DFT results

HfN2Sc (#129) by DFT-PBEsol → average DOS within approximately ±0.2 eV of the Fermi level 0.231 states/eV per atom
Nd2O2Sb (#139), (110) biaxial strain, ε = +2% by DFT-PBE (remark: doubtful) → average DOS within approximately ±0.2 eV of the Fermi level 1.879 states/eV per atom